HSEsol run on monoclinic La₃PSeS [C2] finished: density of electronic states g(E) within roughly 0.4 eV on either side of the Fermi level = 0.359 states/eV per atom, mixing energy relative to La₃PSe₂ and La₃PS₂ in the Immm structure = 5.156 meV/atom
rVV10 run on trigonal Ti₂Mo₂SSe₇ [P3m1] finished: density of electronic states g(E) within roughly 0.4 eV on either side of the Fermi level = 0.326 states/eV per atom, shear modulus (VRH average) = 22.12 GPa, polycrystalline Young's modulus (Hill) = 57.15 GPa, C11 = 137.4 GPa, C12 = 46.74 GPa, C13 = 13.46 GPa
GGA-PBEsol run on tetragonal Ir₄Ni [I4/m] finished: density of electronic states g(E) within roughly 0.4 eV on either side of the Fermi level = 1.160 states/eV per atom, shear modulus (VRH average) = 191.8 GPa, polycrystalline Young's modulus (Hill) = 487.8 GPa, C11 = 569.9 GPa, C12 = 243.2 GPa, C13 = 259.8 GPa
HISS+SOC run on Ti2WMoS2Se6 [Pmm2], +2% biaxial strain in the (010) plane, other dimensions held finished: density of electronic states g(E) within roughly 0.4 eV on either side of the Fermi level = 0.233 states/eV per atom
rev-vdW-DF2 run on Ga5AlPN5 [P3m1] finished: density of electronic states g(E) within roughly 0.4 eV on either side of the Fermi level = 0.054 states/eV per atom
HSEsol run on orthorhombic Ti₂Zr₂BiSb [Cmcm] finished: density of electronic states g(E) within roughly 0.4 eV on either side of the Fermi level = 0.638 states/eV per atom
DFT-LDA run on monoclinic HfSnSe₂Te₂ [C2/m] finished: density of electronic states g(E) within roughly 0.4 eV on either side of the Fermi level = 0.201 states/eV per atom
GGA-PBEsol run on tetragonal SrNbO₃ [I4/mcm] finished: density of electronic states g(E) within roughly 0.4 eV on either side of the Fermi level = 0.256 states/eV per atom
r²SCAN run on tetragonal HfTaSi [P4/nmm] finished: density of electronic states g(E) within roughly 0.4 eV on either side of the Fermi level = 0.390 states/eV per atom
TM run on ZrTaSi [I4/mmm] finished: density of electronic states g(E) within roughly 0.4 eV on either side of the Fermi level = 0.506 states/eV per atom
DFT-LDA run on tetragonal ordered TaW₀.₅Mo₀.₅ [P4/mmm] finished: density of electronic states g(E) within roughly 0.4 eV on either side of the Fermi level = 0.742 states/eV per atom
r²SCAN run on monoclinic Mg₃Pt₆CoNi₂ [C2/m] finished: density of electronic states g(E) within roughly 0.4 eV on either side of the Fermi level = 0.560 states/eV per atom, spin polarization P close to the Fermi level = -38.75 %, max. atomic spin moment ms = 2.217 μ_B